4H-SiC (No. 186), Ti at an interstitial site, 4H polytype, charge +2, spin 1, about C3v symmetry, nucleus: C with 4 Si at 1.88 to 1.89 Å, 4.81 Å from the atom with the most spin, mean of 6 alike
functional: DD-PBE0 on HSE06 geometries
isotropic ¹³C hyperfine coupling a: 2.72 MHz
axial ¹³C hyperfine coupling b (A∥ = a + 2b): 0.27 MHz
net spin on the atom (in its Voronoi cell): 0.005 electrons